We ran r2SCAN+rVV10 on Be(NO₃)F [R3] and found that its total magnetic moment per atom is 0.00 μ_B/atom.
When Mn₂OBr₂ [I4/mmm] is calculated with r2SCAN+U+rVV10, the volume per atom is 21.1 Å3/atom.
When a Cu₃BeTe₄(211) slab [I4̄2m] is calculated with r2SCAN+rVV10, the γ_surf is 0.56 J/m^2.
We ran r2SCAN on silver chromium disulfide (AgCrS₂) [P6₃mc] and found that its mass density is 5.06 g/cm^3, its ΔE vs. competing phases is 28 meV atom⁻¹ and its cohesive energy is 3.78 eV per atom.